DFT results

At the HSE06 on r2SCAN geometries level, an O atom (bonded to 1 In, 1 Ga and 2 Zn at 1.87 to 2.12 Å) in InGaZnO<sub>4</sub> (amorphous) (defect-free quenched configuration #6) (remark: such values missed their lab check; a learned potential made the glass) shows a quadrupole coupling C_Q of ¹⁷O of 3.68 MHz.